First-principles data

the gas-phase oxidative addition Mo(C6H6)(CO)2 + CH3CH2I → Mo(C2H5)(C6H6)I(CO)2
functional: ωB97X-D3(BJ)
remark: the path may end in a higher isomer of the product
C-I distance (broken bond, in the product): 4.71 Å
C-I Mayer bond order (broken bond, in the product): 0.00
Mo-C distance (new bond in the product): 2.30 Å
Mo-C Mayer bond order (new bond in the product): 0.95
Mo-I distance (new bond in the product): 2.79 Å
Mo-I Mayer bond order (new bond in the product): 1.00

gas-phase CH3CH2I activation by Co(CH2CHCH2)(CO)2 through oxidative addition to yield Co(CH2CHCH2)(C2H5)I(CO)2
functional: ωB97X-D3(BJ)
remark: the path may end in a higher isomer of the product
C-I distance (broken bond, in the product): 4.62 Å
C-I Mayer bond order (broken bond, in the product): 0.06
Co-C distance (new bond in the product): 2.02 Å
Co-C Mayer bond order (new bond in the product): 0.93
Co-I distance (new bond in the product): 2.64 Å
Co-I Mayer bond order (new bond in the product): 0.81

gas-phase CH3CH2I activation by Pt(CH3)2(CO)2 through oxidative addition to yield Pt(C2H5)(CH3)2I(CO)2
functional: ωB97X-D3(BJ)
C-I distance (broken bond, in the product): 3.47 Å
C-I Mayer bond order (broken bond, in the product): 0.02
Pt-C distance (new bond in the product): 2.08 Å
Pt-C Mayer bond order (new bond in the product): 0.85
Pt-I distance (new bond in the product): 2.70 Å
Pt-I Mayer bond order (new bond in the product): 0.67

gas-phase oxidative addition Ru(acac)2(CO) + CH3CH2I → Ru(C2H5)(acac)2I(CO), acac: acetylacetonate
functional: ωB97X-D3(BJ)
remark: the path may end in a higher isomer of the product
C-I distance (broken bond, in the product): 4.35 Å
C-I Mayer bond order (broken bond, in the product): 0.00
Ru-C distance (new bond in the product): 2.23 Å
Ru-C Mayer bond order (new bond in the product): 0.77
Ru-I distance (new bond in the product): 2.66 Å
Ru-I Mayer bond order (new bond in the product): 0.94